Computed values

[HSE06 (VASP, on relaxed structures, arrangements: 3)] B migration along the Si⁰-Ge-O path with Ge replacing Si²⁺ at the Si(001)/SiO2 interface under -5.0% strain (model A, entry 32, Si-Si bond length 2.36 Å, Si-O-Si bond angle 142°): energy change in the hop = -0.730 eV
[the mean of r2SCAN and BEEF-vdW] oxygen on a monolayer of Pd on Rh on Pd(111) at +2% strain: O adsorption energy at 1/4 ML = -1.31 eV, upright O vibration at 1/4 ML = 409 cm⁻¹, energy of swapping the top two layers under oxygen = -0.26 eV/atom
[DFT-HSE06] H hopping along O-Si⁴⁺-O at a thick Si(001)/SiO2 interface, model D (around 16: Si-O-Si 131° and 139°): formation energy relative to the atom in crystalline Si = -0.02 eV, energy change in the hop = 0.600 eV, migration barrier = 1.21 eV
[the mean of r2SCAN and BEEF-vdW] O/Re(1 ML)/Rh/Re(0001) system: O adsorption energy at 1/4 ML = -3.60 eV, O adsorption energy from 1/4 to 1/2 ML = -3.36 eV, O adsorption energy from 1/2 to 1 ML = -3.07 eV, change in work function at 1/4 ML = -0.11 eV, upright O vibration at 1/4 ML = 519 cm⁻¹, energy of swapping the top two layers under oxygen = 0.28 eV/atom